{"compound": "cubic Zn3Ni4As", "space_group": "Im-3m", "method": "r2SCAN meta-GGA", "modulus of rigidity (G) [GPa]": 34, "elastic modulus (E) [GPa]": 97}
{"compound": "orthorhombic Ir2Ca2Ge", "space_group": "Immm", "method": "DFT (PBE)", "cell volume per atom [Å3/atom]": 21}
{"compound": "triclinic TlSbS2", "method": "DFT (PBE)", "E_f [eV/atom]": -0.3}
{"compound": "hexagonal GdBaRbH6", "space_group": "P-6", "method": "r2SCAN meta-GGA", "calculated energy band gap [eV]": 3.4}